Computed values

Calculations on C5H13NO7 (space group P21) with r2SCAN+rVV10 yield a m*_DOS (electrons) of 5.2 m_e, an effective conduction band density of states (300 K) of 3e+20 cm⁻³, an energy distance from the lowest conduction band to the next of 0.00 eV, a hole eff. mass of 4.3 m_e, a mh* (DOS) of 8.6 m_e and an effective density of states in the valence band at room temperature of 6.3e+20 cm⁻³.
Calculations on Zn2TeF8 (space group C2/m) with r2SCAN meta-GGA yield a m*_DOS (electrons) of 1.5 m_e, an effective conduction band density of states (300 K) of 4.8e+19 cm⁻³, an energy distance from the lowest conduction band to the next of 2.21 eV, a hole eff. mass of 1.3 m_e, a mh* (DOS) of 3.6 m_e and an effective density of states in the valence band at room temperature of 1.7e+20 cm⁻³.
With r2SCAN meta-GGA, we obtain for LaTiO2N (space group P1) a m*_DOS (electrons) of 2.3 m_e, an effective conduction band density of states (300 K) of 8.5e+19 cm⁻³, an energy distance from the lowest conduction band to the next of 0.35 eV, a hole eff. mass of 0.72 m_e, a mh* (DOS) of 1.4 m_e and an effective density of states in the valence band at room temperature of 4.3e+19 cm⁻³.
Calculations on AgSn(SO4)2 (space group R-3) with r2SCAN meta-GGA yield a m*_DOS (electrons) of 1.2 m_e, an effective conduction band density of states (300 K) of 3.3e+19 cm⁻³, a gap to the next-higher conduction band in the same spin channel of 2.24 eV, a hole eff. mass of 10 m_e, a mh* (DOS) of 21 m_e and an effective density of states in the valence band at room temperature of 2.4e+21 cm⁻³.
Calculations on calcium magnesium tungstate (space group I4/m) with r2SCAN meta-GGA yield a m*_DOS (electrons) of 4.3 m_e, an effective conduction band density of states (300 K) of 2.2e+20 cm⁻³, an energy distance from the lowest conduction band to the next of 0.00 eV, a hole eff. mass of 3.2 m_e, a mh* (DOS) of 10 m_e and an effective density of states in the valence band at room temperature of 8.3e+20 cm⁻³.
Calculations on RbPrW2O8 (space group C2/c) with r2SCAN meta-GGA yield a m*_DOS (electrons) of 6.4 m_e, an effective conduction band density of states (300 K) of 4e+20 cm⁻³, an energy distance from the lowest conduction band to the next of 0.07 eV, a hole eff. mass of 6.1 m_e, a mh* (DOS) of 13 m_e and an effective density of states in the valence band at room temperature of 1.1e+21 cm⁻³.
With r2SCAN meta-GGA, we obtain for monoclinic rubidium molybdate a m*_DOS (electrons) of 3.8 m_e, an effective conduction band density of states (300 K) of 1.9e+20 cm⁻³, an energy distance from the lowest conduction band to the next of 0.08 eV, a hole eff. mass of 6.9 m_e, a mh* (DOS) of 5.4 m_e and an effective density of states in the valence band at room temperature of 3.1e+20 cm⁻³.
Calculations on Ca(VO)2(PO4)2·4H2O (space group P1) with r2SCAN+U yield a m*_DOS (electrons) of 11 m_e, an effective conduction band density of states (300 K) of 9.7e+20 cm⁻³, a gap to the next-higher conduction band in the same spin channel of 0.00 eV, an energy offset to the CBM of the other spin channel of 0.75 eV, a hole eff. mass of 6.1 m_e and a mh* (DOS) of 4.9 m_e.
Calculations on C10H12O4 (space group P21) with r2SCAN+rVV10 yield a m*_DOS (electrons) of 20 m_e, an effective conduction band density of states (300 K) of 2.2e+21 cm⁻³, an energy distance from the lowest conduction band to the next of 0.00 eV, a hole eff. mass of 9.4 m_e, a mh* (DOS) of 12 m_e and an effective density of states in the valence band at room temperature of 1e+21 cm⁻³.
Calculations on LaBiO2Te (space group I4mm) with r2SCAN meta-GGA yield a m*_DOS (electrons) of 0.29 m_e, an effective conduction band density of states (300 K) of 3.9e+18 cm⁻³, an energy distance from the lowest conduction band to the next of 1.60 eV, a hole eff. mass of 0.69 m_e, a mh* (DOS) of 4.7 m_e and an effective density of states in the valence band at room temperature of 2.6e+20 cm⁻³.
With r2SCAN+rVV10, we obtain for ammonium squarate (space group C2/m) a m*_DOS (electrons) of 3.1 m_e, an effective conduction band density of states (300 K) of 1.4e+20 cm⁻³, an energy distance from the lowest conduction band to the next of 2.75 eV, a hole eff. mass of 10 m_e, a mh* (DOS) of 16 m_e and an effective density of states in the valence band at room temperature of 1.5e+21 cm⁻³.
With r2SCAN+rVV10, we obtain for CsYGeSe3 (space group P21/m) a m*_DOS (electrons) of 1.4 m_e, an effective conduction band density of states (300 K) of 4e+19 cm⁻³, an energy distance from the lowest conduction band to the next of 0.85 eV, a hole eff. mass of 0.92 m_e, a mh* (DOS) of 2.5 m_e and an effective density of states in the valence band at room temperature of 9.9e+19 cm⁻³.
With r2SCAN meta-GGA, we obtain for Mg6Sn2Ge (space group P-3m1) a m*_DOS (electrons) of 0.90 m_e, an effective conduction band density of states (300 K) of 2.2e+19 cm⁻³, an energy distance from the lowest conduction band to the next of 0.07 eV, a hole eff. mass of 0.30 m_e, a mh* (DOS) of 0.92 m_e and an effective density of states in the valence band at room temperature of 2.2e+19 cm⁻³.
With r2SCAN meta-GGA, we obtain for Rb2Cu(SO4)2·6H2O (space group P21/c) a m*_DOS (electrons) of 14 m_e, an effective conduction band density of states (300 K) of 1.3e+21 cm⁻³, a gap to the next-higher conduction band in the same spin channel of 0.00 eV, an energy offset to the CBM of the other spin channel of 3.07 eV, a mh* (DOS) of 13 m_e and an effective density of states in the valence band at room temperature of 1.2e+21 cm⁻³.
Calculations on RbSrTiBr6 (space group Cc) with r2SCAN+U+rVV10 yield a m*_DOS (electrons) of 7.3 m_e, an effective conduction band density of states (300 K) of 5e+20 cm⁻³, a gap to the next-higher conduction band in the same spin channel of 0.00 eV, an energy offset to the CBM of the other spin channel of 0.67 eV, a hole eff. mass of 11 m_e and a mh* (DOS) of 4.6 m_e.
With r2SCAN meta-GGA, we obtain for K7(O2)6Cl (space group R-3) a m*_DOS (electrons) of 7.7 m_e, an effective conduction band density of states (300 K) of 5.3e+20 cm⁻³, a gap to the next-higher conduction band in the same spin channel of 0.00 eV, an energy offset to the CBM of the other spin channel of 3.85 eV, a hole eff. mass of 25 m_e and a mh* (DOS) of 20 m_e.
Calculations on Ac2AlRhO6 (space group Fm-3m) with r2SCAN meta-GGA yield a m*_DOS (electrons) of 1.5 m_e, an effective conduction band density of states (300 K) of 4.8e+19 cm⁻³, an energy distance from the lowest conduction band to the next of 1.28 eV, a hole eff. mass of 2.4 m_e, a mh* (DOS) of 12 m_e and an effective density of states in the valence band at room temperature of 1e+21 cm⁻³.
With r2SCAN+rVV10, we obtain for C16H6F4N4 (space group P21/c) a m*_DOS (electrons) of 6.8 m_e, an effective conduction band density of states (300 K) of 4.4e+20 cm⁻³, an energy distance from the lowest conduction band to the next of 0.13 eV, a hole eff. mass of 4.8 m_e, a mh* (DOS) of 4.5 m_e and an effective density of states in the valence band at room temperature of 2.4e+20 cm⁻³.
With r2SCAN+rVV10, we obtain for CsBiBeS3 (space group P21/m) a m*_DOS (electrons) of 1.0 m_e, an effective conduction band density of states (300 K) of 2.6e+19 cm⁻³, an energy distance from the lowest conduction band to the next of 0.88 eV, a hole eff. mass of 1.4 m_e, a mh* (DOS) of 3.7 m_e and an effective density of states in the valence band at room temperature of 1.8e+20 cm⁻³.
With r2SCAN+U, we obtain for Sr4Ni3O9 (space group P321) a m*_DOS (electrons) of 7.9 m_e, an effective conduction band density of states (300 K) of 5.6e+20 cm⁻³, a gap to the next-higher conduction band in the same spin channel of 0.00 eV, an energy offset to the CBM of the other spin channel of 0.00 eV, a hole eff. mass of 13 m_e and a mh* (DOS) of 12 m_e.
With r2SCAN+rVV10, we obtain for Ba12FeSi3S20 (space group Pm) a m*_DOS (electrons) of 3.5 m_e, an effective conduction band density of states (300 K) of 1.6e+20 cm⁻³, a gap to the next-higher conduction band in the same spin channel of 0.96 eV, a hole eff. mass of 7.5 m_e, a mh* (DOS) of 4.4 m_e and an effective density of states in the valence band at room temperature of 2.3e+20 cm⁻³.
Calculations on Rb3AsO3 (space group P213) with r2SCAN meta-GGA yield a m*_DOS (electrons) of 5.8 m_e, an effective conduction band density of states (300 K) of 3.5e+20 cm⁻³, an energy distance from the lowest conduction band to the next of 0.00 eV, a hole eff. mass of 8.6 m_e, a mh* (DOS) of 15 m_e and an effective density of states in the valence band at room temperature of 1.4e+21 cm⁻³.
With r2SCAN+rVV10, we obtain for Cs2PoCl6 (space group Fm-3m) a m*_DOS (electrons) of 1.7 m_e, an effective conduction band density of states (300 K) of 5.6e+19 cm⁻³, an energy distance from the lowest conduction band to the next of 0.69 eV, a hole eff. mass of 2.5 m_e, a mh* (DOS) of 9.0 m_e and an effective density of states in the valence band at room temperature of 6.8e+20 cm⁻³.
Calculations on Tl2SrCaBr6 (space group R3) with r2SCAN+rVV10 yield a m*_DOS (electrons) of 3.3 m_e, an effective conduction band density of states (300 K) of 1.5e+20 cm⁻³, an energy distance from the lowest conduction band to the next of 0.03 eV, a hole eff. mass of 5.6 m_e, a mh* (DOS) of 9.0 m_e and an effective density of states in the valence band at room temperature of 6.8e+20 cm⁻³.